DFT results

Q: What does r2SCAN+rVV10 give for polar orthorhombic ZrO2 (space group 29) with a cation-site Ge fraction of 6.25% ((001) film at +2% biaxial strain, one quasi-random Zr30Ge2O64 cell, lowest unconstrained path found for polarization reversal in 32 formula units) (remark: not checked against measurements; the path passes a structure below both polar states; its saddle is one of uniform reversal)?
A: The activation barrier for ferroelectric switching is 0.8 meV per formula unit.

Task: estimate the HSE06 + Boltzmann transport with a constant mean free path result for GeP3 (R-3m) (r2SCAN structure) (remark: the same calculation in r2SCAN missed its lab check).
Answer: 295 K ordinary Hall coeff. (low field, B along a, − for electrons, + for holes) -2.26 ×10⁻¹⁰ m³/C, ordinary weak-field Hall coefficient at 295 K with the field along the c axis (negative for electron-like carriers) -2.28 ×10⁻¹⁰ m³/C and directional mean of the ordinary Hall coefficient for ωcτ ≪ 1 at 295 K (RH < 0 for electrons) -2.26 ×10⁻¹⁰ m³/C

Task: estimate the r2SCAN+rVV10 result for the reaction HCl(g) → Cl(surface) + 1/2 H2(g) on Ag(111) surface carrying 20.8 adsorbed chlorine atoms per nm², with no termination before adsorption (0.86 nm² cell) (remark: this method missed its lab check; a rebuilt layer, which a real surface needn't reach).
Answer: coverage-averaged reaction energy, 0 → this coverage -0.45 eV

Task: estimate the r2SCAN-D4/SMD//B3LYP-D4 with no outer waters and a literature proton hydration energy result for the deprotonation of aqueous [Co(C6H4O2)(H2O)4] to give [Co(C6H4O2)(OH)(H2O)]⁻, 2 H2O and H⁺ (ligand, in any protonation state: catecholate) (remark: the same calculation in ωB97M-V/SMD missed its lab check; the method's mean absolute error on like measurements is 4.0 log units).
Answer: pKa (25 °C) 10.4